Simulation summary

formula, symmetry, system, functional, remark, result, expt.
trigonal SrPb₂Te₃, P3̄m1, -, WC, -, calculated E_g 1.08 eV, -
rhombohedral ScGeSbSe₄, R3m, +0.8% biaxial strain in the (0001) plane, r2SCAN+rVV10, -, calculated lowest direct bandgap 0.298 eV, -
cubic TaRuFeIn, F4̄3m, on the lattice of TaRuFeAl, r2SCAN, -, Voigt-Reuss-Hill Poisson ratio ν_VRH 0.301; longitudinal wave speed c_L in a polycrystal 6.342 km/s; v_t (polycrystal) 3.382 km/s; θ_D from the mean sound velocity 470.6 K, -
rhombohedral Fe₆C₃N₂, R3̄m, -, HSE06, -, N(E) within ~0.4 eV of E_F 0.259 states/eV per atom, -
tetragonal Ti₄Pt₅Pd, P4/mmm, -, r2SCAN, -, enthalpy of formation -0.84 eV atom⁻¹, -
Sr3TeS6, C2/m, -, vdW-DF3-opt2, doubtful: it includes the strain energy of another functional's geometry, enthalpy of formation -1.20 eV atom⁻¹, -
cubic BaSrHgGe, P4̄3m, -, SevenNet-l3i5 (machine-learned potential), -, bulk modulus B 27 GPa, -
cubic TaFe₄Hg, F4̄3m, -, LDA, -, magnetic moment 0.91 μB per atom, -
Sc3InAl2N6, Amm2, -1.2% uniaxial strain along [010], HSE06, -, "calculated lowest direct bandgap 1.883 eV; E_strain 1.517 meV atom⁻¹; σ (uniaxial, tension positive) -3.707 GPa", -
trigonal Ga₃AlPAs₃, P3m1, "+2% biaxial strain in the (10-10) plane, other dimensions held", r2SCAN, -, calculated E_g 1.06 eV, -
TaSn, P63/mmc, -, rSCAN, doubtful, ⟨v_F⟩ 3.054 10⁵ m/s, -
CrIr3Ru2, Amm2, -0.5% uniaxial strain along [010], r2SCAN, -, a-axis length 4.283 Å; lattice parameter b 2.691 Å; length of lattice vector c 14.07 Å; mass per unit volume 17.01 g/cm³; mean nearest-neighbor separation 2.632 Å; minimum first-shell distance around Ru 2.611 Å, -
Ti7C2N5, C2/m, at 12 GPa, LDA, -, average volume per atom 9.0 Å3/atom, -
trigonal Zn₂Al₂S₂Se₃, P3̄m1, -, SCAN+rVV10, -, enthalpy of formation -0.88 eV atom⁻¹, -
27H-SiC, -, -0.5% uniaxial strain along [11-20], HSE06, -, calculated E_g 2.81 eV, "unstrained SiC (4H, P63mc): band gap 3.2 eV (300 K)"
HfZr3Sb2P2, P3m1, -, rMGGAC, -, N(E) within ~0.2 eV of E_F 0.236 states/eV per atom, -